DFT results

With r2SCAN meta-GGA, we obtain for the H-S pair (interstitial H and S on Cu's site) in Cu [Fm-3m] (108-site supercell, 3.19 Å apart, sharing 3 host neighbours, H beside 6 Cu) a change in the relaxation volume on pairing of 0.4 Å³, a largest displacement of a host atom of 0.07 Å, a Bader charge of H of -0.29 e, a shortest H-Cu distance of 1.80 Å, a Bader charge of S of -0.75 e and a shortest S-Cu distance of 2.45 Å.